Calculated properties

1. Sc₂Cu₃Si (P6₃/mmc, #194), (101̄0) facet: r2SCAN (remark: on (10−10), with the saddle 0.21 eV below the gas) r2SCAN activation energy for H₂ dissociation from the gas phase 0 eV
2. Ba₃Nb₂O₇ (I4/mmm, #139), (001) facet: r2SCAN (remark: on (001), next to Ba and O) r2SCAN activation energy for H₂ dissociation from the gas phase 0.228 eV, E_ads(dissociated H₂, adjacent fragments, r2SCAN) 0.22 eV, r2SCAN saddle-point energy for H₂ dissociation 0.23 eV
3. Ti₄Cu₂O (Fd3̄m, #227), (111) facet: r2SCAN (remark: on the Ti side of (111), with the saddle 0.58 eV below the gas) r2SCAN activation energy for H₂ dissociation from the gas phase 0 eV
4. Hf₂NiP (P2₁/m, #11), (101̄) facet: r2SCAN (remark: on (10−1), with the saddle 0.55 eV below the gas) r2SCAN activation energy for H₂ dissociation from the gas phase 0 eV